Computed values

compound & symmetry & theory & result \\
\hline
Ba2AgIrO6 & Fm-3m & r2SCAN meta-GGA & elastic constant (C11) 137 GPa; elastic constant (C12) 87.5 GPa; elastic constant (C44) 44.6 GPa \\
monoclinic Tl$_2$CdUS$_4$ & P2/m & r2SCAN+rVV10 & site moments (U) 1.91 μB \\
Tl2MgHfO6 & R3 & r2SCAN meta-GGA & formation energy -2.07 eV/atom \\
monoclinic K$_3$Pa$_2$NpSe$_6$ & C2/m & r2SCAN+rVV10 & magnetic moment 0.00 μB/atom \\
monoclinic CaMo$_5$O$_8$ & P2$_1$/c & r2SCAN+U & mean Bader basin volume (Ca) 13.7 Å³; mean Bader basin volume (Mo) 12.5 Å³; mean Bader basin volume (O) 12.6 Å³ \\
rhombohedral Ba$_7$Bi(BO$_3$)$_6$ & R-3 & r2SCAN meta-GGA & elastic constant (C11) 87.5 GPa; elastic constant (C12) 34.2 GPa; elastic constant (C13) 52.9 GPa; elastic constant (C33) 130 GPa; elastic constant (C44) 31.7 GPa; elastic constant (C14) -5.8 GPa \\
monoclinic Li$_2$P$_3$ & C2/m & r2SCAN meta-GGA & electron density of states mass 0.60 m_e; effective density of conduction states at 300 K 1.2e+19 per cm³; distance to the next conduction band 0.87 eV; hole mass 1.3 m_e; hole density of states mass 3.0 m_e; effective density of valence states at 300 K 1.3e+20 per cm³ \\
orthorhombic Sc$_3$TiP$_4$ & Cmmm & r2SCAN meta-GGA & states at the Fermi level 0.27 per eV per atom \\
orthorhombic Y$_3$SbO$_7$ & Cmcm & r2SCAN meta-GGA & shear modulus 95.7 GPa; Young's modulus 242 GPa; Poisson ratio 0.26; density 5.72 g/cm³; hydrostatic bulk modulus 169 GPa; universal anisotropy index 0.04 \\
monoclinic (NH$_4$)$_2$C$_8$O$_4$F$_4$ & C2/m & HSE06 hybrid DFT & calculated band gap 4.28 eV \\
Sc2Ru & I4/mmm & r2SCAN meta-GGA & interband ε2 (0.5 eV) 96; interband ε2 (0.75 eV) 41; interband ε2 (1 eV) 34; interband ε2 (1.25 eV) 31; interband ε2 (1.5 eV) 27; interband ε2 (2 eV) 14 \\
orthorhombic Sr$_2$FeAlO$_5$ & Cmc2$_1$ & r2SCAN+U & distance to the next valence band of its spin 0.00 eV \\
orthorhombic NiB & Pnma & r2SCAN meta-GGA & elastic constant (C11) 380 GPa; elastic constant (C12) 207 GPa; elastic constant (C13) 203 GPa; elastic constant (C22) 437 GPa; elastic constant (C23) 182 GPa; elastic constant (C33) 479 GPa \\
tetragonal Sc$_2$Mn$_3$RhSi$_4$ & P-4m2 & r2SCAN meta-GGA & interband ε2 (0.5 eV) 44; interband ε2 (0.75 eV) 48; interband ε2 (1 eV) 35; interband ε2 (1.25 eV) 29; interband ε2 (1.5 eV) 25; interband ε2 (2 eV) 20 \\
rhombohedral SrSnTe$_2$ & R-3m & r2SCAN+rVV10 & bulk over shear modulus 1.69; longitudinal sound speed 3.63 km/s; transverse sound speed 2.09 km/s; mean sound speed 2.32 km/s; Debye temperature 211 K; minimum lattice thermal conductivity 0.41 W/(m K) \\
monoclinic Mg$_3$Ni$_7$As$_4$ & C2/m & r2SCAN meta-GGA & elastic constant (C11) 177 GPa; elastic constant (C12) 94.6 GPa; elastic constant (C13) 111 GPa; elastic constant (C22) 201 GPa; elastic constant (C23) 101 GPa; elastic constant (C33) 193 GPa \\
triclinic BiAuBr$_6$ & P-1 & HSE06 hybrid DFT & calculated band gap 2.11 eV \\
rhombohedral Ag$_7$Zr$_6$F$_{31}$ & R-3 & r2SCAN meta-GGA & electron effective mass 0.79 m_e \\
Y2Ni3PtAs4 & P-4m2 & r2SCAN meta-GGA & calculated band gap 0.00 eV \\
monoclinic YMg$_3$Pt & P2$_1$/m & r2SCAN meta-GGA & plasma frequency 3.79 eV; rms Fermi velocity 5.00 ×10⁵ m/s; resistivity times mean free path 18.9 ×10⁻¹⁶ Ω m²; lowest plasma frequency 3.33 eV; highest plasma frequency 4.39 eV; resistivity times mean free path along best axis 14.8 ×10⁻¹⁶ Ω m² \\
orthorhombic Ba$_2$ScInS$_5$ & Cmc2$_1$ & r2SCAN+rVV10 & energy above hull 14 meV/atom; cohesive energy 4.95 eV/atom; density 4.30 g/cm³ \\
orthorhombic Ni$_5$RhGa$_2$ & Pbam & r2SCAN meta-GGA & plasma frequency 3.83 eV; rms Fermi velocity 3.32 ×10⁵ m/s; resistivity times mean free path 12.8 ×10⁻¹⁶ Ω m²; lowest plasma frequency 3.57 eV; highest plasma frequency 4.18 eV; resistivity times mean free path along best axis 10.5 ×10⁻¹⁶ Ω m² \\
monoclinic Na$_3$AlB$_4$O$_9$ & P2$_1$/m & r2SCAN meta-GGA & electron mass (at 18° from c) 0.65 m_e; electron mass (across that direction) 0.55 m_e \\
rhombohedral ScWC$_2$ & R-3m & r2SCAN meta-GGA & field gradient Vzz (Sc) 0.89 ×10²¹ V/m²; field gradient's asymmetry (Sc) 0.00; quadrupole coupling size (Sc) 4.75 MHz; highest NQR line (Sc) 1.02 MHz; field gradient Vzz (W) -18.6 ×10²¹ V/m²; field gradient's asymmetry (W) 0.00 \\